Calculated properties

With r2SCAN+rVV10 + harmonic transition-state theory on rescaled r2SCAN geometries and vibrations, we obtain for Br<sub>i</sub> diffusion in VSi<sub>2</sub> [P6<sub>2</sub>22, #180] (Br on the Si site with that Si atom displaced, slowest direction, along [001]) (remark: not checked against measurements; the lowest interstitial has a host atom off its site, which may take a high barrier to reach; in the undisturbed crystal it would dissolve less, bind to vacancies much more strongly and perhaps move faster; the small cell strains the saddle, raising its energy; most of the impurity would be trapped at vacancies, so a measured diffusivity would be lower) a base-10 logarithm of the diffusivity D (m²/s) at 100 °C of -33.0, a base-10 logarithm of the diffusivity D (m²/s) at 400 °C of -21.8, a base-10 logarithm of the diffusivity D (m²/s) at 800 °C of -16.6, a diffusion E<sub>a</sub> (local Arrhenius slope, 400 °C) of 1.87 eV and a common logarithm of the diffusion frequency factor D₀ in m²/s at 400 °C of -7.8. Calculations on I<sub>i</sub> diffusion in Ni<sub>3</sub>Al [Pm-3m, #221] (at the energy minimum I displaces one Al atom and sits on its lattice site) with r2SCAN + harmonic transition-state theory (remark: not checked against measurements; run without spin, though r2SCAN would give the crystal moments; the lowest interstitial has a host atom off its site, which may take a high barrier to reach; in the undisturbed crystal it would dissolve less, bind to vacancies much more strongly and perhaps move faster; the small cell strains the interstitial, raising its energy; the small cell strains the saddle, raising its energy; one saddle of the network is mostly a move of host atoms, with an assumed prefactor; most of the impurity would be trapped at vacancies, so a measured diffusivity would be lower; reaching this path from the most stable site may cost more) yield a base-10 logarithm of the diffusivity D (m²/s) at 100 °C of -25.9, a base-10 logarithm of the diffusivity D (m²/s) at 400 °C of -18.0, a base-10 logarithm of the diffusivity D (m²/s) at 800 °C of -14.5, a diffusion E<sub>a</sub> (local Arrhenius slope, 400 °C) of 1.29 eV and a common logarithm of the diffusion frequency factor D₀ in m²/s at 400 °C of -8.3. With r2SCAN + harmonic transition-state theory, we obtain for Br<sub>i</sub> diffusion in TaC [Fm-3m, #225] (at the energy minimum Br displaces one C atom and sits on its lattice site) (remark: not checked against measurements; the small cell strains the interstitial, raising its energy; the small cell strains the saddle, raising its energy; a lower path may have been missed; most of the impurity would be trapped at vacancies, so a measured diffusivity would be lower) a base-10 logarithm of the diffusivity D (m²/s) at 100 °C of -69.7, a base-10 logarithm of the diffusivity D (m²/s) at 400 °C of -42.0, a base-10 logarithm of the diffusivity D (m²/s) at 800 °C of -29.1, a diffusion E<sub>a</sub> (local Arrhenius slope, 400 °C) of 4.61 eV and a common logarithm of the diffusion frequency factor D₀ in m²/s at 400 °C of -7.5. With r2SCAN + harmonic transition-state theory, we obtain for N migration by the interstitial mechanism in MoP [P-6m2] (in the slowest direction, along [001]) (remark: not checked against measurements; most of the impurity would be trapped at vacancies, so a measured diffusivity would be lower) a base-10 logarithm of the diffusivity D (m²/s) at 100 °C of -38.9, a base-10 logarithm of the diffusivity D (m²/s) at 400 °C of -24.1, a base-10 logarithm of the diffusivity D (m²/s) at 800 °C of -17.3, a diffusion E<sub>a</sub> (local Arrhenius slope, 400 °C) of 2.46 eV and a common logarithm of the diffusion frequency factor D₀ in m²/s at 400 °C of -5.7. Calculations on C<sub>i</sub> diffusion in ZrB<sub>2</sub> [P6/mmm, #191] (in-plane (001) diffusion, fastest direction, C kicking B out of its site) with RPBE + harmonic transition-state theory on rescaled r2SCAN geometries and vibrations (remark: not checked against measurements; most of the impurity would be trapped at vacancies, so a measured diffusivity would be lower) yield a base-10 logarithm of the diffusivity D (m²/s) at 100 °C of -22.3, a base-10 logarithm of the diffusivity D (m²/s) at 400 °C of -15.1, a base-10 logarithm of the diffusivity D (m²/s) at 800 °C of -11.7, a diffusion E<sub>a</sub> (local Arrhenius slope, 400 °C) of 1.21 eV and a common logarithm of the diffusion frequency factor D₀ in m²/s at 400 °C of -6.0. Calculations on He<sub>i</sub> diffusion in NbAl<sub>3</sub> [I4/mmm, #139] (transport along [001], the axis of lowest mobility) with r2SCAN+rVV10 + harmonic transition-state theory on rescaled r2SCAN geometries and vibrations (remark: not checked against measurements; one hop wasn't confirmed by a DFT saddle, so a barrier may be higher; most of the impurity would be trapped at vacancies, so a measured diffusivity would be lower) yield a base-10 logarithm of the diffusivity D (m²/s) at 100 °C of -23.5, a base-10 logarithm of the diffusivity D (m²/s) at 400 °C of -15.4, a base-10 logarithm of the diffusivity D (m²/s) at 800 °C of -11.7, a diffusion E<sub>a</sub> (local Arrhenius slope, 400 °C) of 1.34 eV and a common logarithm of the diffusion frequency factor D₀ in m²/s at 400 °C of -5.4. With r2SCAN + harmonic transition-state theory, we obtain for one additional C atom incorporated in an amorphous Ru<sub>80</sub>P<sub>20</sub> matrix (mean across supercells, quantum tunneling not included) (remark: not checked against measurements; for H in metallic glasses such barriers are mostly above the measured ones; a learned potential made the glass; may be off by several orders of magnitude) a lg(D/(m²·s⁻¹)) at 25 °C of -30.1, a lg(D/(m²·s⁻¹)) at 100 °C of -25.4 and a lg(D/(m²·s⁻¹)) at 400 °C of -17.0. Calculations on O<sub>i</sub> diffusion in HfB<sub>2</sub> [P6/mmm, #191] (along the slowest direction, in the (001) plane) with RPBE + harmonic transition-state theory on rescaled r2SCAN geometries and vibrations (remark: not checked against measurements; most of the impurity would be trapped at vacancies, so a measured diffusivity would be lower) yield a base-10 logarithm of the diffusivity D (m²/s) at 100 °C of -19.6, a base-10 logarithm of the diffusivity D (m²/s) at 400 °C of -13.8, a base-10 logarithm of the diffusivity D (m²/s) at 800 °C of -11.2, a diffusion E<sub>a</sub> (local Arrhenius slope, 400 °C) of 0.96 eV and a common logarithm of the diffusion frequency factor D₀ in m²/s at 400 °C of -6.7. With RPBE + harmonic transition-state theory on rescaled r2SCAN geometries and vibrations, we obtain for an extra O atom in amorphous Cu50Ta50 (mean over cells, no tunneling) (remark: not checked against measurements; the glass itself settled at a site, which makes this unsure; a most stable site has a host atom moved to another place, and a lower one may have been missed; for H in metallic glasses such barriers are mostly above the measured ones; a learned potential made the glass; may be off by several orders of magnitude) a lg(D/(m²·s⁻¹)) at 25 °C of -35.9, a lg(D/(m²·s⁻¹)) at 100 °C of -30.0 and a lg(D/(m²·s⁻¹)) at 400 °C of -19.6. Calculations on B<sub>i</sub> diffusion in Mo<sub>3</sub>Al [Pm-3n, #223] with PBEsol + harmonic transition-state theory on rescaled r2SCAN geometries and vibrations (remark: not checked against measurements; most of the impurity would be trapped at vacancies, so a measured diffusivity would be lower) yield a base-10 logarithm of the diffusivity D (m²/s) at 100 °C of -14.1, a base-10 logarithm of the diffusivity D (m²/s) at 400 °C of -10.8, a base-10 logarithm of the diffusivity D (m²/s) at 800 °C of -9.3, a diffusion E<sub>a</sub> (local Arrhenius slope, 400 °C) of 0.54 eV and a common logarithm of the diffusion frequency factor D₀ in m²/s at 400 °C of -6.8. Calculations on C<sub>i</sub> diffusion in Ru<sub>2</sub>Al<sub>3</sub> [I4/mmm, #139] (fastest direction: [001]) with r2SCAN+rVV10 + harmonic transition-state theory on rescaled r2SCAN geometries and vibrations (remark: not checked against measurements) yield a base-10 logarithm of the diffusivity D (m²/s) at 100 °C of -32.2, a base-10 logarithm of the diffusivity D (m²/s) at 400 °C of -20.3, a base-10 logarithm of the diffusivity D (m²/s) at 800 °C of -14.8, a diffusion E<sub>a</sub> (local Arrhenius slope, 400 °C) of 1.98 eV and a common logarithm of the diffusion frequency factor D₀ in m²/s at 400 °C of -5.5. Calculations on Ar<sub>i</sub> diffusion in AuAl<sub>2</sub> [Fm-3m, #225] (pathway passes through substitutional Ar on the Al site, with the Al atom kicked out) with RPBE + harmonic transition-state theory on rescaled r2SCAN geometries and vibrations (remark: not checked against measurements; one saddle of the network is mostly a move of host atoms, with an assumed prefactor; most of the impurity would be trapped at vacancies, so a measured diffusivity would be lower) yield a base-10 logarithm of the diffusivity D (m²/s) at 100 °C of -9.4, a base-10 logarithm of the diffusivity D (m²/s) at 400 °C of -7.6, a base-10 logarithm of the diffusivity D (m²/s) at 800 °C of -6.8, a diffusion E<sub>a</sub> (local Arrhenius slope, 400 °C) of 0.29 eV and a common logarithm of the diffusion frequency factor D₀ in m²/s at 400 °C of -5.4. Calculations on Br<sub>i</sub> diffusion in TiAl [P4/mmm, #123] (along the slowest direction, in the (001) plane) with r2SCAN+rVV10 + harmonic transition-state theory on rescaled r2SCAN geometries and vibrations (remark: not checked against measurements; run without spin, though r2SCAN would give the crystal moments; most of the impurity would be trapped at vacancies, so a measured diffusivity would be lower) yield a base-10 logarithm of the diffusivity D (m²/s) at 100 °C of -29.4, a base-10 logarithm of the diffusivity D (m²/s) at 400 °C of -19.0, a base-10 logarithm of the diffusivity D (m²/s) at 800 °C of -14.1, a diffusion E<sub>a</sub> (local Arrhenius slope, 400 °C) of 1.74 eV and a common logarithm of the diffusion frequency factor D₀ in m²/s at 400 °C of -5.9. With RPBE + harmonic transition-state theory on rescaled r2SCAN geometries and vibrations, we obtain for one additional F atom incorporated in an amorphous Ti<sub>37</sub>Al<sub>27</sub>C<sub>36</sub> matrix (mean across supercells, quantum tunneling not included) (remark: not checked against measurements; a site's energy may be too low, if the glass itself settled; a cell of the glass isn't fully settled; the settled glass's own saddles weren't calculated, which makes the barrier unsure; a most stable site has a host atom moved to another place, and a lower one may have been missed; the glass itself settled at a site, which makes this unsure; for H in metallic glasses such barriers are mostly above the measured ones; a learned potential made the glass; may be off by several orders of magnitude) a lg(D/(m²·s⁻¹)) at 25 °C of -30.9 and a lg(D/(m²·s⁻¹)) at 100 °C of -26.1. With RPBE + harmonic transition-state theory on rescaled r2SCAN geometries and vibrations, we obtain for S<sub>i</sub> diffusion in TiSi<sub>2</sub> [Cmcm, #63] (via kick-out of Si by S, along [010], the slowest diffusion direction) (remark: not checked against measurements; an unconverged hop may be higher; most of the impurity would be trapped at vacancies, so a measured diffusivity would be lower) a base-10 logarithm of the diffusivity D (m²/s) at 100 °C of -22.7, a base-10 logarithm of the diffusivity D (m²/s) at 400 °C of -15.6, a base-10 logarithm of the diffusivity D (m²/s) at 800 °C of -12.2, a diffusion E<sub>a</sub> (local Arrhenius slope, 400 °C) of 1.19 eV and a common logarithm of the diffusion frequency factor D₀ in m²/s at 400 °C of -6.7. With PBEsol + harmonic transition-state theory on rescaled r2SCAN geometries and vibrations, we obtain for Br<sub>i</sub> diffusion in MoN [Pnma, #62] (parallel to [010], the direction of highest diffusivity, at equilibrium Br replaces one N and pushes it off its site) (remark: not checked against measurements; the small cell strains the interstitial, raising its energy; the small cell strains the saddle, raising its energy; the barrier along one axis is at rougher settings; one hop wasn't confirmed by a DFT saddle, so a barrier may be higher; a lower path may have been missed; most of the impurity would be trapped at vacancies, so a measured diffusivity would be lower) a base-10 logarithm of the diffusivity D (m²/s) at 100 °C of -74.2, a base-10 logarithm of the diffusivity D (m²/s) at 400 °C of -44.3, a base-10 logarithm of the diffusivity D (m²/s) at 800 °C of -30.4, a diffusion E<sub>a</sub> (local Arrhenius slope, 400 °C) of 4.97 eV and a common logarithm of the diffusion frequency factor D₀ in m²/s at 400 °C of -7.1. With RPBE + harmonic transition-state theory on rescaled r2SCAN geometries and vibrations, we obtain for S migration by the interstitial mechanism in ScAl [Pm-3m] (remark: not checked against measurements; the whole cell distorts at a saddle, so it may depend much on the cell's size; most of the impurity would be trapped at vacancies, so a measured diffusivity would be lower) a base-10 logarithm of the diffusivity D (m²/s) at 100 °C of -19.1, a base-10 logarithm of the diffusivity D (m²/s) at 400 °C of -13.3, a base-10 logarithm of the diffusivity D (m²/s) at 800 °C of -10.6, a diffusion E<sub>a</sub> (local Arrhenius slope, 400 °C) of 0.97 eV and a common logarithm of the diffusion frequency factor D₀ in m²/s at 400 °C of -6.0. With PBEsol + harmonic transition-state theory on rescaled r2SCAN geometries and vibrations, we obtain for F<sub>i</sub> diffusion in RuTi [Pm-3m, #221] (remark: not checked against measurements; most of the impurity would be trapped at vacancies, so a measured diffusivity would be lower) a base-10 logarithm of the diffusivity D (m²/s) at 100 °C of -15.1, a base-10 logarithm of the diffusivity D (m²/s) at 400 °C of -11.7, a base-10 logarithm of the diffusivity D (m²/s) at 800 °C of -10.1, a diffusion E<sub>a</sub> (local Arrhenius slope, 400 °C) of 0.56 eV and a common logarithm of the diffusion frequency factor D₀ in m²/s at 400 °C of -7.5.